CaZn2Al4 (space group Cmmm); DFT-r2SCAN; width of the hyperbolic region 0.00 eV; mean interband ε″ (800–2500 nm) 45
Zr2NbPt9 intermetallic (space group P4/mmm); DFT-r2SCAN; atomic volume 16.1 Å³/atom
In7Bi5 (space group Cm); r2SCAN+rVV10; ρλ product along the least favorable axis 26.1 ×10⁻¹⁶ Ω m²
sodium cobalt chloride NaCoCl3 (space group C2/c); r2SCAN+U+rVV10; formation energy per atom -1.41 eV atom⁻¹